Crystal, Symmetry, Theory, Computed lowest direct band-gap energy E_dir [eV]
ordered NaCuSe0.5Te0.5, No. 99, hybrid DFT (HSE06), 1.256